First-principles data

monoclinic C<sub>12</sub>H<sub>9</sub>ClN<sub>4</sub>O<sub>6</sub> (P2<sub>1</sub>, No. 4) was studied in r²SCAN+rVV10, where its H–N nearest-neighbor distance equals 1.01 Å, its H–O nearest-neighbor distance equals 1.05 Å, its C–H nearest-neighbor distance equals 1.08 Å, its C–O nearest-neighbor distance equals 1.22 Å, its O–N nearest-neighbor distance equals 1.22 Å and its C–N nearest-neighbor distance equals 1.33 Å.

Within r²SCAN, tetragonal TiNbCu<sub>2</sub>Ge<sub>4</sub> (P4mm, No. 99) is found to have a Cu–Ge nearest-neighbor distance of 2.46 Å, a first-neighbor distance r(Ge–Ge) of 2.59 Å, a Ti–Ge nearest-neighbor distance of 2.69 Å and a Nb–Ge nearest-neighbor distance of 2.72 Å.

Within r²SCAN+rVV10, C9H11BrN2O3 (P-1) is found to have a H–N nearest-neighbor distance of 1.01 Å, a H–O nearest-neighbor distance of 1.01 Å, a C–H nearest-neighbor distance of 1.08 Å, a C–O nearest-neighbor distance of 1.22 Å, a C–N nearest-neighbor distance of 1.34 Å and a first-neighbor distance r(C–C) of 1.38 Å.

Within r²SCAN, monoclinic Hf<sub>4</sub>Nb<sub>2</sub>Al<sub>3</sub>C<sub>3</sub> (C2/c, No. 15) is found to have a Nb–C nearest-neighbor distance of 2.18 Å, a Hf–C nearest-neighbor distance of 2.25 Å and a Nb–Al nearest-neighbor distance of 2.91 Å.

Within r²SCAN, orthorhombic ordered ZnGa<sub>2.25</sub>Al<sub>2.75</sub> (Cmmm, No. 65) is found to have a Zn–Ga nearest-neighbor distance of 2.54 Å, a first-neighbor distance r(Al–Al) of 2.66 Å, a first-neighbor distance r(Ga–Ga) of 2.70 Å and a Ga–Al nearest-neighbor distance of 2.75 Å.

Within r²SCAN, orthorhombic PtSc<sub>6</sub>S<sub>4</sub> (Cmcm, No. 63) is found to have a Sc–S nearest-neighbor distance of 2.55 Å and a Pt–Sc nearest-neighbor distance of 2.69 Å.

Within r²SCAN+U+rVV10, rhombohedral CsCo<sub>2</sub>InCl<sub>8</sub> (R-3, No. 148) is found to have a Co–Cl nearest-neighbor distance of 2.20 Å, an In–Cl nearest-neighbor distance of 2.53 Å and a Cs–Cl nearest-neighbor distance of 3.65 Å.

tetragonal Na<sub>2</sub>BiSbSe<sub>4</sub> (I-4m2, No. 119) was studied in r²SCAN+rVV10, where its Sb–Se nearest-neighbor distance equals 2.85 Å, its Bi–Se nearest-neighbor distance equals 2.91 Å and its Na–Se nearest-neighbor distance equals 2.91 Å.

Within r²SCAN+rVV10, C12H15Br3 (P-1) is found to have a C–H nearest-neighbor distance of 1.08 Å, a first-neighbor distance r(C–C) of 1.40 Å and a C–Br nearest-neighbor distance of 2.00 Å.

hexagonal Ti<sub>3</sub>Ir<sub>2</sub>Zn<sub>3</sub> (P-62m, No. 189) was studied in r²SCAN, where its Ti–Ir nearest-neighbor distance equals 2.57 Å and its first-neighbor distance r(Zn–Zn) equals 2.70 Å.

orthorhombic Ba<sub>5</sub>Ga<sub>2</sub>Si<sub>2</sub> (Ima2, No. 46) was studied in r²SCAN, where its Ga–Si nearest-neighbor distance equals 2.51 Å and its Ba–Si nearest-neighbor distance equals 3.20 Å.

tetragonal Zr<sub>4</sub>RhPd (P4/mmm, No. 123) was studied in r²SCAN, where its Zr–Rh nearest-neighbor distance equals 2.85 Å and its Zr–Pd nearest-neighbor distance equals 2.90 Å.

orthorhombic BaCo<sub>2</sub>O<sub>4</sub> (Pmmn, No. 59) was studied in r²SCAN+U, where its Co–O nearest-neighbor distance equals 1.90 Å and its Ba–O nearest-neighbor distance equals 2.50 Å.

monoclinic Sc<sub>4</sub>Mg<sub>3</sub>Bi (C2/m, No. 12) was studied in r²SCAN, where its Sc–Mg nearest-neighbor distance equals 3.13 Å, its first-neighbor distance r(Mg–Mg) equals 3.17 Å and its Sc–Bi nearest-neighbor distance equals 3.18 Å.

Within r²SCAN, CaAuSb (P63mc) is found to have an Au–Sb nearest-neighbor distance of 2.72 Å and a Ca–Au nearest-neighbor distance of 3.19 Å.

Within r²SCAN+rVV10, monoclinic KAuI<sub>3</sub> (P2<sub>1</sub>/c, No. 14) is found to have an Au–I nearest-neighbor distance of 2.61 Å and a K–I nearest-neighbor distance of 3.59 Å.

MnThBr6 (P-31m) was studied in r²SCAN+U+rVV10, where its Mn–Br nearest-neighbor distance equals 2.71 Å and its Th–Br nearest-neighbor distance equals 2.85 Å.

Within r²SCAN+rVV10, Na4LiAt5 (R-3m) is found to have a Li–At nearest-neighbor distance of 3.15 Å and a Na–At nearest-neighbor distance of 3.28 Å.

monoclinic HgVTeO<sub>6</sub> (C2/c, No. 15) was studied in r²SCAN, where its V–O nearest-neighbor distance equals 1.85 Å, its Te–O nearest-neighbor distance equals 1.93 Å and its Hg–O nearest-neighbor distance equals 2.05 Å.

cubic ZrPdAgAl (F-43m, No. 216) was studied in r²SCAN, where its Pd–Al nearest-neighbor distance equals 2.82 Å, its Zr–Ag nearest-neighbor distance equals 2.82 Å and its Zr–Pd nearest-neighbor distance equals 2.82 Å.

monoclinic C<sub>13</sub>H<sub>12</sub>ClN<sub>3</sub>O<sub>3</sub> (Cc, No. 9) was studied in r²SCAN+rVV10, where its H–O nearest-neighbor distance equals 0.97 Å, its H–N nearest-neighbor distance equals 1.04 Å, its C–H nearest-neighbor distance equals 1.08 Å, its C–O nearest-neighbor distance equals 1.23 Å, its C–N nearest-neighbor distance equals 1.29 Å and its first-neighbor distance r(C–C) equals 1.38 Å.

monoclinic Rb<sub>2</sub>Mg<sub>2</sub>S<sub>3</sub> (C2/m, No. 12) was studied in r²SCAN+rVV10, where its Mg–S nearest-neighbor distance equals 2.36 Å and its Rb–S nearest-neighbor distance equals 3.22 Å.

tetragonal CsH<sub>4</sub>F<sub>5</sub> (I4<sub>1</sub>/a, No. 88) was studied in r²SCAN, where its H–F nearest-neighbor distance equals 0.97 Å and its Cs–F nearest-neighbor distance equals 3.06 Å.

Within r²SCAN+rVV10, monoclinic C<sub>11</sub>H<sub>21</sub>NO<sub>7</sub> (P2<sub>1</sub>, No. 4) is found to have a H–O nearest-neighbor distance of 0.98 Å, a H–N nearest-neighbor distance of 1.02 Å, a C–H nearest-neighbor distance of 1.09 Å and a C–O nearest-neighbor distance of 1.22 Å.

LaMnAl4 (Pmma) was studied in r²SCAN, where its Mn–Al nearest-neighbor distance equals 2.40 Å and its La–Mn nearest-neighbor distance equals 2.96 Å.

monoclinic MnPdVSe<sub>4</sub> (Cm, No. 8) was studied in r²SCAN, where its V–Se nearest-neighbor distance equals 2.49 Å, its Pd–Se nearest-neighbor distance equals 2.56 Å and its Mn–Se nearest-neighbor distance equals 2.61 Å.

Within r²SCAN+rVV10, orthorhombic ZnScInSe<sub>3</sub> (Cmcm, No. 63) is found to have a Zn–Se nearest-neighbor distance of 2.41 Å, a Sc–Se nearest-neighbor distance of 2.73 Å and an In–Se nearest-neighbor distance of 3.26 Å.

CsK2VBr8 (P2/m) was studied in r²SCAN+rVV10, where its V–Br nearest-neighbor distance equals 2.48 Å, its first-neighbor distance r(Br–Br) equals 2.90 Å, its K–Br nearest-neighbor distance equals 3.23 Å and its Cs–Br nearest-neighbor distance equals 3.76 Å.

C16H12ClNO2S (Cc) was studied in r²SCAN+rVV10, where its C–Cl nearest-neighbor distance equals 1.73 Å.

Within r²SCAN+rVV10, SrAgBiTe3 (P21/m) is found to have a first-neighbor distance r(Ag–Ag) of 2.87 Å, an Ag–Te nearest-neighbor distance of 2.90 Å, a Bi–Te nearest-neighbor distance of 3.09 Å and a Sr–Te nearest-neighbor distance of 3.37 Å.

Within r²SCAN+rVV10, Mn3GeS7 (P1) is found to have a Ge–S nearest-neighbor distance of 2.24 Å and a Mn–S nearest-neighbor distance of 2.30 Å.

Within r²SCAN, RaZnAm2S5 (I4/mcm) is found to have a Zn–S nearest-neighbor distance of 2.30 Å, an Am–S nearest-neighbor distance of 2.76 Å and a Ra–S nearest-neighbor distance of 3.40 Å.